r2SCAN predicts that EuRh2Ge2 in I4/mmm has a site moments (Eu) of 6.77 μB.
r2SCAN gives orthorhombic BaCaGa₃ in Cmcm, orthorhombic a volume of 28.1 Å³ per atom.
r2SCAN predicts that tetragonal ScCu₆Si₂ in P4/mmm, tetragonal has an interband ε2 (0.5 eV) of 99, an interband ε2 (0.75 eV) of 42, an interband ε2 (1 eV) of 32, an interband ε2 (1.25 eV) of 24, an interband ε2 (1.5 eV) of 17 and an interband ε2 (2 eV) of 9.8.
r2SCAN+rVV10 predicts that tetragonal LaSn₂Bi in P4/mmm, tetragonal has a field gradient Vzz (Bi) of 69.3 ×10²¹ V/m², a field gradient's asymmetry (Bi) of 0.00, a quadrupole coupling size (Bi) of 707 MHz and a highest NQR line (Bi) of 118 MHz.